First-principles data

Task: estimate the DD-PBE0 + transition-state theory with r2SCAN prefactors result for an O vacancy in amorphous In-Ga-Zn oxide (In:Ga:Zn = 2:3:1) (174-atom sample no. 4) (remark: a learned potential made the glass; not checked against measurements; corrected for the glass's own relaxation).
Answer: log D (base 10, D in cm²/s) for the +2 charge state at 100 °C -17.1, log D (base 10, D in cm²/s) for the +2 charge state at 200 °C -13.6, log D (base 10, D in cm²/s) for the +2 charge state at 300 °C -11.3 and log D (base 10, D in cm²/s) for the +2 charge state at 400 °C -9.7

Task: estimate the CCSD(T)//ωB97X-D3(BJ) result for the gas-phase dissociative ionization e⁻ + NMe2 → NMe⁺ (rearranged) + CH3 + 2 e⁻ (parent molecule: dimethylaminyl radical) (remark: not checked against measurements).
Answer: thermodynamic threshold energy at 0 K 10.63 eV